Calculated properties

With r²SCAN+rVV10, we obtain for the reaction MoOCl4 → MoOCl3* + Cl* on hydroxylated monoclinic HfO2(-111) surface with 2.3 terminal and 2.3 bridging OH groups per nm² (1.31 nm² supercell) (remark: other bonds change too) a d_Mo-O (new bond, product state) of 1.79 Å and a d_Cl-Hf (new bond, product state) of 2.43 Å.